First-principles data

bixbyite In2O3, magnesium substitutional on indium next to a gallium substitutional on indium (MgIn–GaIn), charge 0, spin 1/2, on the In site with 6 O at a mean 2.18 Å and the In site with 6 O at a mean 2.19 Å, about C1 symmetry, nucleus: In with 6 O at 2.18 to 2.20 Å, 3.78 Å from the atom with the most spin by HSE06 (remark: a lower, rearranged state exists; the isotropic part lacks core polarization) → isotropic part of the ¹¹⁵In hyperfine interaction -26.6 MHz, axial hyperfine parameter b for indium-115 (with A∥ = a + 2b) -0.52 MHz
zinc-blende InP (F-43m), Na on In's site, charge -1, spin 1/2, about C3v symmetry, nucleus: In with 4 P at 2.50 to 2.58 Å, 5.17 Å from the atom with the most spin, mean of 6 alike by HSE06 (remark: the isotropic part lacks core polarization) → isotropic part of the ¹¹⁵In hyperfine interaction -6.02 MHz, axial hyperfine parameter b for indium-115 (with A∥ = a + 2b) -0.21 MHz
diamond cubic Si (Fd-3m), In on Si's site next to interstitial Ni, charge 0, spin 1/2, about Cs symmetry, nucleus: In with 4 Si at 2.48 to 2.68 Å and 1 Ni at 2.53 Å, part of the defect, 2.53 Å from the atom with the most spin by r2SCAN on HSE06 geometries (remark: the isotropic part lacks core polarization; in a test radical the isotropic part was over 25% off the all-electron value) → isotropic part of the ¹¹⁵In hyperfine interaction -26.7 MHz, axial hyperfine parameter b for indium-115 (with A∥ = a + 2b) 58.5 MHz
monoclinic HfO2 (P21/c), In on Hf's site next to N on O's site, charge +3, spin 1/2, on the O site with 3 Hf at a mean 2.08 Å, about C1 symmetry, nucleus: In with 6 O at 2.07 to 2.26 Å, part of the defect, 2.93 Å from the atom with the most spin by r2SCAN on HSE06 geometries (remark: the isotropic part lacks core polarization) → isotropic part of the ¹¹⁵In hyperfine interaction -9.04 MHz, axial hyperfine parameter b for indium-115 (with A∥ = a + 2b) 0.50 MHz
ZnGaInO4 (P2/m, #10), antisite zinc on the gallium sublattice next to a tungsten substitutional on indium (ZnGa–WIn), Ga and Zn ordered in rows, charge 0, spin 1, on the In site with 6 O at a mean 2.19 Å, about Cs symmetry, nucleus: In with 6 O at 2.14 to 2.24 Å, 3.34 Å from the atom with the most spin, mean of 2 alike by r2SCAN on HSE06 geometries (remark: sensitive to the k-mesh; the isotropic part lacks core polarization) → isotropic part of the ¹¹⁵In hyperfine interaction 304 MHz, axial hyperfine parameter b for indium-115 (with A∥ = a + 2b) 2.47 MHz